DFT results

| Compound | System | Theory | Remark | Binding energy (positive if bound) relative to interstitial H 8.6 Å into the Si0.5Ge0.5 (Fermi level at the VBM of Si0.5Ge0.5) [eV] | Binding energy (positive if bound) relative to interstitial H 8.6 Å into the Si0.5Ge0.5 (Fermi level at mid-gap of Si0.5Ge0.5) [eV] | Binding energy (positive if bound) relative to interstitial H 8.6 Å into the Si0.5Ge0.5 (Fermi level at the CBM of Si0.5Ge0.5) [eV] |
|---|---|---|---|---|---|---|
| Ge dangling bond (backed by two Si and one Ge) with added H near the interface of SiO2 on relaxed Si0.5Ge0.5(001) | depth in Si0.5Ge0.5 = 1.4 Å, relative to interface 1 | DFT-HSE06 | one site in one model; a lower structure may be missing; this method missed its lab check | 1.86 | 2.17 | 1.39 |